rMS-RPBEl run on Ta2W5 in R-3m (remark: doubtful: it includes the strain energy of another functional's geometry) finished: formation energy from the elements = -0.10 eV per atom
SCAN run on ordered Cd0.5Hg0.5S in R3m, (11-20) slab, 6.2 Å film finished: calculated lowest direct band-gap energy E_dir = 1.531 eV